First-principles data

Crystal; Symmetry; Functional; Remark; Enthalpy of mixing ΔH_mix from the P213 end members RhAsS and RhAsSe [meV/atom]
Rh₄As₄SeS₃; R3; LDA; doubtful: it includes the strain energy of another functional's geometry; 9.513
Rh₂As₂SeS; P2₁; r2SCAN+rVV10; doubtful: it includes the strain energy of another functional's geometry; 12.48
Rh₄As₄Se₃S; R3; r2SCAN+rVV10; doubtful: it includes the strain energy of another functional's geometry; 9.084